Computed values

Crystal  Symmetry  Case  Functional  Result
Si4CGe3  P-4m2  -  PBEsol  volume 18.0 Å³/atom
Na3TaSe4  I-42m  -  vdW-DF-cx  energy of formation -0.95 eV/atom
YScIn2N4  I-4m2  +1.5% biaxial strain in the (001) plane  LDA  calculated band gap 1.14 eV
Hf2GaSb3  P-4m2  -  OFR2  density of states within about 0.2 eV of the Fermi level 0.359 states/eV per atom